Computed values

ordered Mo₀.₅W₀.₅NbS₂Se₂ [No. 25] by HSE06+D3(BJ) (remark: doubtful: the cell and its end members may not have kept one structure) => energy of mixing from MoNbS2Se2 and WNbS2Se2 in the P-6m2 structure -1.552 meV/atom